Simulation summary

Ca6GeO8 [No. 225] was studied in r2SCAN meta-GGA, where its highest principal lattice thermal conductivity (LTC) at 300 K from an r2SCAN phonon BTE calculation equals 8.71 W m⁻¹ K⁻¹ and its r2SCAN gain in phonon thermal conductivity at 300 K with all elements monoisotopic equals 1.3 %. PbAs2O6 [P-31m] was studied in HSE06 hybrid DFT, where its calculated band gap equals 4.03 eV. Al2Ge3O9 [P2/m] was studied in HSE06 hybrid DFT, where its formation enthalpy equals -2.17 eV/atom. (OF2)(SF6) [No. 9] was studied in BSE on r²SCAN, where its oxygen K-edge XANES linear dichroic signal equals 21.49 Mb and its energy of the first O K-edge peak below the conduction band minimum (BSE) equals 9.3 eV. Within r2SCAN meta-GGA, InBi2 [No. 129] is found to have a net magnetization of 0.00 μB per atom. Within r2SCAN meta-GGA, the RhGa3 (1 1 3) surface [No. 63] is found to have a surface energy of 1.12 J m⁻². Within HSE06 hybrid DFT, InGeSe3 [No. 148] is found to have a calculated minimum direct band gap of 1.82 eV. Cu6Zn6Al [Fmm2] was studied in r²SCAN, from the Fermi surface, where its average plasma frequency ω_p equals 5.37 eV. Within r2SCAN meta-GGA, HgBeTe2 [I-42d] is found to have a r2SCAN high-frequency relative permittivity of 9.45. V11RuSi4 [I-42m] was studied in r2SCAN meta-GGA, where its atomic volume equals 12.7 Å³/atom. AgCuB2Se4 [No. 82] (temperature: 900, bands: hse06, carriers: electrons, doping: 19) was studied in perturbation theory (r²SCAN), where its high-frequency dielectric constant used as input to AMSET equals 8.5. Pt5Si3 [No. 69] was studied in r2SCAN meta-GGA, where its net transport spin polarization along the majority-spin direction equals 0.00 %, its minimum plasma frequency over all directions equals 5.38 eV, its ħω_p (largest principal component) equals 6.81 eV, its ρλ figure of merit equals 14.0 10⁻¹⁶ Ω m², its resistivity–mean free path product along the most favorable axis equals 9.8 10⁻¹⁶ Ω m² and its ρλ along the worst axis equals 18.5 10⁻¹⁶ Ω m².